According to r2SCAN+rVV10, the band of the O-C stretch of CH3 bonded to O (the 2nd highest in wavenumber of 3 such; one mode per cell) at the reacting site after the step O-H* + Hf(OMe)4 → O-Hf(OMe)3* + MeOH on SiO2(101) (α-cristobalite, 4.9 single silanols/nm²) (1.6 nm² per periodic cell) (remark: the product may have lower forms) has a contribution of the assigned motion to the band of 76 %.

According to LDA, a CuInP2S6-type monolayer of AgAlP2Se6 (relaxed from a polar start, dipole pointing up) (remark: not checked against measurements; it has no polar well) has an absolute VBM position (referenced to the vacuum above) of -5.547 eV and a conduction-band minimum (CBM) measured from the upper-surface vacuum level of -4.077 eV.